First-principles data

[r2SCAN] titanium disilicide (space group Fddd, #70), migration of the lithium interstitial, c > b > a: Bader charge on Li at the saddle point = 0.78 e, local magnetic moment on Li in the transition state = 0.0 Bohr magnetons, defect relaxation volume in the saddle-point configuration = 15.5 Å³, minimum Li-Si distance at the transition state = 2.15 angstrom, minimum Li-Ti distance at the transition state = 2.47 angstrom
[r2SCAN] gold (space group Fm-3m, #225), Li_Au at the unstable stacking fault along the 1/6[11-2] slip path on (111): net atomic charge of Li from Bader analysis, site nearest the fault plane = 0.88 e, shortest interatomic distance from Li at the site adjacent to the fault plane (closest site) = 2.81 angstrom, QTAIM charge of Li at a site remote from the fault = 0.88 e, distance between Li and its closest neighboring atom, far from the fault = 2.875 angstrom, V_rel (far from the fault) = -3.8 Å³
[PBEsol] cobalt (space group P6₃/mmc, #194), cleavage fracture on a (0001) plane decorated with Li_Co substitutional defects, Γ_Li = 4.78 nm⁻² (1 per 4 primitive 2D cells), cell charge q = 0, cleavage between atomic planes spaced by 1.98 Å, pre-cleavage state with Li in the host: Bader charge on Li = 0.80 e, minimum Li-Co distance = 2.459 angstrom, Li site moment, m(Li) = 0.02 Bohr magnetons, expansion perpendicular to the sheet = 0.03 angstrom
[r2SCAN] Li_i in amorphous ZrSiO₄, q = +1, mean over supercells (remark: a learned potential made the glass): Q_Bader(Li) at the saddle point of the migration path = 0.91 e, net spin moment at the transition state of migration = 0 Bohr magnetons, distance from Li to its nearest atom at the transition state of migration = 1.83 angstrom, host strain energy at the saddle point of the hop = 0.70 eV